LDA predicts that Y–Sc co-doped polar o-phase HfO₂ (Pca2_1) with Y on 6.25% and Sc on 6.25% of cation sites, compensated by vacancies on 3.12% of O sites (σ = 0, single SQS configuration, Hf₂₈Y₂Sc₂O₆₂) has a mean static permittivity (at fixed strain) of 21.3, a static permittivity along the long axis a (at fixed strain) of 19.0, a static permittivity along b (at fixed strain) of 22.1 and a static permittivity along the polar axis c (at fixed strain) of 22.9.

r2SCAN gives Ti at the coincidence interface of Mo(110) with Ti-terminated TiN(111) (substituting on the most open Mo site, one solute atom per 0.98 nm², matched at 14:13 surface cells, rotated by 0.8°, TiN strained by 0.2% and -2.7%) (remark: not checked against measurements; an idealized interface, with no sites tried inside the TiN) a segregation energy from a substitutional site in bulk Mo (negative if bound) of 0.38 eV.

LDA predicts that a (101) superlattice of rutile TiO2 and SnO2 (2 and 1 cation planes in turn, stress-free, space group P21/c, the ideal rutile cell's axes, single domain at 0 K and fixed strain) (remark: the same calculation in r2SCAN+rVV10 missed its lab check; the rutile cell can't hold a distortion that may lower it; undoped rutile TiO2 comes out much too soft) has a permittivity between fields of ±1 MV/cm (normal to the layers) of 31.2, a polarization induced by 1 MV/cm (normal to the layers) of 2.67 μC/cm² and an energy density stored at 1 MV/cm (normal to the layers) of 1.34 J/cm³.

HSE06 gives a C dangling bond (backed by three C, a C on a Si site of the top layer) with N in place of the C near the interface of SiO2 on the polar faces of 4H-SiC (model 4) (1.1 Å deep in 4H-SiC, interface 1, Si-face (0001) 4H-SiC/SiO₂) (remark: one site in one model; this method missed its lab check) an isotropic N-14 hyperfine coupling of the atom with the most spin (charge state +1) of 50.9 MHz.

HSE06 gives Re on Hf's site in monoclinic HfO2 (P21/c) (in its lowest form at each charge) (remark: not checked against measurements) a relaxation volume (charge 0) of -0.5 Å³.

transition-state theory with Eckart tunneling on PW6B95-D3(BJ)//ωB97X-D3(BJ) gives the gas-phase reaction MoH2Cp2 + SiH3OH → MoH(OSiH3)Cp2 + H2 (second reactant: a molecular model of a lone silanol, in its smallest model; surface modeled: silica) (remark: not checked against measurements) a log10 of the rate constant in cm³ molecule⁻¹ s⁻¹ (100 °C, high-pressure limit) of -38.2, a log10 of the rate constant in cm³ molecule⁻¹ s⁻¹ (200 °C, high-pressure limit) of -33.1, a log10 of the rate constant in cm³ molecule⁻¹ s⁻¹ (300 °C, high-pressure limit) of -29.8 and a log10 of the rate constant in cm³ molecule⁻¹ s⁻¹ (400 °C, high-pressure limit) of -27.4.

r2SCAN+rVV10 gives SiCl₂ on H-precovered Ru(0001) at one monolayer, H in fcc hollows (molecular adsorption, coverage 0.99 nm⁻²) (remark: a lower site may have been missed; a bond of the surface opens) a deformation energy of the surface of 1.01 eV, a deformation energy of the adsorbate of 0.00 eV, an interaction energy of the deformed adsorbate and surface of -3.47 eV, a nonlocal dispersion term of the adsorption energy of -0.39 eV, a zero-point energy change on adsorption of 0.06 eV and a highest harmonic wavenumber of the adsorbate of 538 cm-1.

r2SCAN+rVV10 gives the band of the bend of OH bonded to two Al (the 4th highest in wavenumber of 4 such; 4 modes per cell) at the reacting site before the step O-H* + O-MoF5* → (O)2MoF4* + HF (earlier: MoF6 binds at O-H and loses F as HF) on hydroxylated α-Al2O3(0001), with 15.3 bridging OH per nm² (1.4 nm² cell) (remark: such values missed their lab check in r2SCAN+rVV10; less sure, as it couples to atoms that were held) a harmonic wavenumber of the band's lowest mode of 638 cm-1 and a harmonic wavenumber of the band's highest mode of 717 cm-1.

ωB97M-V/SMD//B3LYP-D4 gives the reaction of SiH₃-Br with F⁻ in water that breaks the Si–Br bond (plus 3 explicit H2O, etchant conc. 1 M, proceeding associatively) (remark: this method missed its lab check; rough, as its top isn't a saddle) a Gibbs energy barrier at 25 °C (largest rise from the reactants or any minimum reached first) of 30.7 kJ/mol and a log10 of the Eyring rate per bond in s⁻¹ (25 °C, 1 mol/L of etchant) of 7.4.

ωB97M-V//ωB97X-D3(BJ) gives the gas-phase ion-pair formation e⁻ + InCl2(NEt2) → InCl2⁻ + NEt2⁺ (rearranged) + e⁻ (remark: not checked against measurements) a thermochemical threshold energy at 0 K of 4.17 eV.

r2SCAN predicts that an In atom (neighbours O at 2.10, 2.11, 2.17 and 2.41 Å; nearest metal Zn at 2.98 Å; 2.06 Å from the defect) with the most spin in its sphere at an O vacancy (charge +1; the missing O was bonded to 2 In and 1 Ga; nearest metals In at 2.1 Å, In at 2.2 Å, Ga at 3.0 Å, In at 3.2 Å and Ga at 3.5 Å) in amorphous InGaZnO₄ (remark: not checked against measurements; a learned potential made the glass; it may ionize in a larger cell; this method's Ga and In couplings were 30 to 70% too small in two measured radicals; the isotropic part lacks core polarization; this form is never the stable one in HSE06) has an isotropic ¹¹⁵In hyperfine coupling of 4569 MHz, a principal ¹¹⁵In hyperfine value (smallest in size) of 4495 MHz, a principal ¹¹⁵In hyperfine value (middle in size) of 4496 MHz and a principal ¹¹⁵In hyperfine value (largest in size) of 4716 MHz.

PBEsol predicts that Ag2Te2O7 (Imma) (r2SCAN structure, axes a < c < b) (remark: it has a gap, or nearly one, in some functional, so may be no metal) has a mean Fermi velocity of 1.89 ×10⁵ m/s.

r2SCAN on r2SCAN+rVV10 geometries gives one H2O molecule in a-HfAl₂O₅ (min.-energy site, 1 cell, d(center–nearest atom) = 2.27 Å in pristine glass, min. contact d(H···O) = 1.44 Å) (remark: not checked against measurements; a learned potential made the glass; for the intact gas, which may also react with the glass) a solution energy (from the free gas, negative if bound) of -0.20 eV.

PBE0-D3(BJ) predicts that the gas-phase reaction SeMe2 + NH3 → SeMe(NH2) + CH4 (remark: not checked against measurements) has a reaction enthalpy at 298 K of 30.6 kJ/mol and a reaction entropy at 298 K and 1 bar of -5 J/(mol K).

transition-state theory on optB88-vdW//r2SCAN+rVV10 predicts that the reaction [C11H19O2]* + Ru(tmm)(CO)3 → [C11H19O2]Ru(tmm)(CO)2* + CO (Ru(tmm)(CO)3 = tricarbonyl(trimethylenemethane)ruthenium) at a full inhibitor layer of 2,2,6,6-tetramethyl-3,5-heptanedione (enol) (bound by Hthd → C11H19O2* + ½ H2; 1.3 per nm²) on bare (111) face of copper (10 Pa gas pressure, 1.48 nm² cell) (remark: not checked against measurements; from a constrained structure, not a true saddle; with estimated vibrations) has a log10 of the rate constant of the reaction from the adsorbed state in s⁻¹ (250 °C) of -3.0.

r2SCAN+rVV10//rev-vdW-DF2 predicts that the reaction CH2NCH* → CH2NC* + H* on Si-terminated NiSi2(111) (remark: not checked against measurements; the surface itself rearranges) has a reaction energy (each species adsorbed separately) of 0.24 eV.

HSE06-D3(BJ)//r2SCAN+rVV10 predicts that the reaction Mg* + F* + Al(CH3)3(g) → Mg(CH3)* + AlF(CH3)2(g) at a top Mg atom (originally bonded to 5 F) on MgF2(110) (1.58 nm² cell) (remark: not checked against measurements; a state may be metastable) has a reaction energy of the ligand's uptake of 1.37 eV.

RPBE gives lanthanum-on-aluminum-site plus aluminum monovacancy pair in cubic Al₂La (Fd-3m, no. 227) (remark: the same calculation in r2SCAN missed its lab check on diffusion in compounds) an effective formation energy (stoichiometric crystal at 300 °C) of 2.38 eV.

LAK on r2SCAN geometries gives a Zn atom (neighbours O at 1.94, 2.01, 2.05 and 2.11 Å; H at 1.73 Å; nearest metal Zn at 2.84 Å; 1.73 Å from the defect) at interstitial H (charge 0; as H on metal; nearest metals Zn at 1.7 Å, Zn at 1.8 Å, Zn at 3.0 Å, Zn at 3.2 Å and Zn at 3.3 Å) in amorphous Ga-Zn oxide (Ga:Zn = 1:5) (remark: a learned potential made the glass; this form is never the stable one in HSE06) a net s spin on the atom (in its PAW sphere) of -0.006 electrons, a net p spin on the atom (in its PAW sphere) of 0.001 electrons and a net d spin on the atom (in its PAW sphere) of 0.085 electrons.

harmonic transition-state theory on optB88-vdW//rev-vdW-DF2 predicts that O₃* → O₂* + O* on Rh(111) precovered with 6.0 O/nm² (slab cell with a surface area of 1.01 nm²) (remark: the same calculation in rev-vdW-DF2 missed its lab check on clean surfaces' barriers; an adsorbed state may be short-lived; it may split as it lands) has a log10 of the forward rate constant in s⁻¹ (200 °C) of 12.8, a log10 of the forward rate constant in s⁻¹ (300 °C) of 12.8 and a log10 of the forward rate constant in s⁻¹ (400 °C) of 12.8.

r2SCAN ΔSCF gives an In atom (with a share of the trapped electrons; neighbours O at 2.12, 2.32, 2.37, 2.42 and 2.51 Å; nearest metal In at 2.93 Å; 1.87 Å from the defect) at an O vacancy holding one H (charge -1; as H on metal; the missing O was bonded to 3 In; nearest metals In at 1.7 Å, In at 1.9 Å, In at 2.4 Å, Ga at 3.4 Å and In at 3.4 Å) in amorphous In-Ga-O with In:Ga = 1:1 (remark: not checked against measurements; a learned potential made the glass; metals trap two of the electrons, and in HSE06 such forms are almost never as stable as charge +1; without the cell's charged background, about 0.2 eV higher per unit of positive charge) a core-level In 3d binding-energy shift (relative to its element's mean in the defect-free film) of -0.23 eV.

B3LYP-D4/C-PCM predicts that aqueous GeH2(OH)-GeH3 (before any attack on the bond shown by the dash) has a Ge-Ge distance (bond to the leaving group) of 2.438 Å.

r2SCAN ΔSCF gives a Ga atom (with a share of the trapped electrons; neighbours O at 1.86, 1.91 and 1.97 Å; nearest metal Ga at 2.44 Å; 1.61 Å from the defect) at an O vacancy holding one H (charge -1; as H on metal; the missing O was bonded to 3 Ga; nearest metals Ga at 1.5 Å, Ga at 1.6 Å, Ga at 2.1 Å, Ga at 2.7 Å and Ga at 3.4 Å) in amorphous mixed oxide of indium, gallium and zinc in the atomic proportions 1:4:1 (remark: not checked against measurements; a learned potential made the glass; metals trap two of the electrons, and in HSE06 such forms are almost never as stable as charge +1; without the cell's charged background, about 0.2 eV higher per unit of positive charge) a core-level Ga 2p binding-energy shift (relative to its element's mean in the defect-free film) of -1.01 eV.

HSE06 ΔSCF on r2SCAN geometries gives a complex of Sn substituting for Si and the O self-interstitial in α-quartz SiO₂ (charge 0, atom: O with 1 O at 1.52 Å, 1 Si at 1.66 Å and 1 Sn at 2.39 Å, bonded to the defect's own O) (remark: such values missed their lab check) a core-level O 1s binding-energy shift (relative to the perfect crystal) of 1.13 eV.

RPBE + harmonic transition-state theory on rescaled rev-vdW-DF2 geometries and vibrations predicts that inward diffusion of H at the Al-terminated RuAl(100) surface (1.4 H atoms/nm², from its most stable site up to 2.15 Å deep to that 2.15 to 4.3 Å deep, no tunneling) (remark: not checked against measurements; has an imaginary mode, so a lower structure may lie near) has a log10 of the rate constant in s⁻¹ (200 °C) of 8.8, a log10 of the rate constant in s⁻¹ (300 °C) of 9.2 and a log10 of the rate constant in s⁻¹ (400 °C) of 9.4.

r2SCAN gives GaN (P63mc) (wurtzite structure, in uniaxial strain normal to (0001), lateral lattice held) a true tensile stress (at 1.2% tensile strain) of 4.73 GPa, a true tensile stress (at 3% tensile strain) of 11.5 GPa, a true tensile stress (at 6% tensile strain) of 21.2 GPa, a true tensile stress (at 9% tensile strain) of 28.7 GPa, a true tensile stress (at 12% tensile strain) of 33.1 GPa and a true tensile stress (at 13% tensile strain) of 33.4 GPa.

r2SCAN + defect scattering theory gives Sn substituting for Si in cubic CoSi₂ (Fm-3m, no. 225) (remark: not checked against measurements) a residual resistivity in the dilute limit of 1.29 μΩ cm per at.%.

PBE0-D3(BJ)//ωB97X-D3(BJ) gives H atom elimination from SnH₃Br upon gas-phase electron capture to leave the SnH₂Br⁻ anion (remark: not checked against measurements) a thermochemical threshold energy at 0 K of 0.46 eV.

r2SCAN on HSE06 geometries predicts that interstitial Ge in diamond-cubic Ge (Fd-3m) (at the measured lattice, charge +1, spin 1/2, about Cs symmetry, nucleus: Ge with 5 Ge at 2.41 to 2.82 Å, 5.13 Å from the atom with the most spin) (remark: this charge is never the stable one; the isotropic part lacks core polarization) has an isotropic ⁷³Ge hyperfine coupling a of -18.5 MHz and an axial ⁷³Ge hyperfine coupling b (A∥ = a + 2b) of -1.89 MHz.

r2SCAN predicts that an O atom (bonded to 2 Ga and 2 Zn; 2.93 Å from the defect) at interstitial H (charge +1; as a hydroxyl; nearest metals Ga at 2.4 Å, Ga at 2.7 Å, In at 2.7 Å, Zn at 2.8 Å and Ga at 2.9 Å) in amorphous mixed oxide of indium, gallium and zinc in the atomic proportions 2:3:1 (remark: not checked against measurements; a learned potential made the glass; without the cell's charged background, about 0.2 eV higher per unit of positive charge; with the core hole its sign may differ) has an initial-state O 1s binding-energy shift (relative to its element's mean in the defect-free film) of 0.14 eV and an initial-state O 1s binding-energy shift (relative to the same atom without the defect) of 0.04 eV.

r2SCAN-D4//ωB97X-D3(BJ) predicts that the gas-phase dissociative electron attachment e⁻ + Si(OMe)2(OEt) → Si(OMe)(OEt)⁻ + OCH3 (remark: not checked against measurements) has a thermochemical threshold energy at 0 K of 2.91 eV.

transition-state theory on optB88-vdW//r2SCAN+rVV10 gives the reaction O-H* + MoOCl4 → O-MoOCl3* + HCl on disordered RuO2 layer on Ru(0001), with 3.8 OH per nm² (a model of ruthenium's native oxide) (1.57 nm² cell, gas at 10 Pa) (remark: r2SCAN+rVV10 missed its lab check on sticking probabilities; includes a rearrangement of the surface; its electronic state is in doubt; one patch of a glass that a learned potential made; other bonds change too; with estimated vibrations) a Arrhenius activation energy of the reaction from the adsorbed state (250 °C) of 0.79 eV and a log10 of the rate constant of the reaction from the adsorbed state in s⁻¹ (250 °C) of 5.4.